Crystal, System, Functional, Remark, Quadrupole coupling C_Q of ⁷¹Ga [MHz]
amorphous InGaZnO₄ quenched at 3 K/ps, "Ga atom (bonded to 4 O at 1.84 to 1.91 Å), defect-free, quenched sample 8", HSE06 on r2SCAN geometries, such values missed their lab check; a learned potential made the glass, -21.6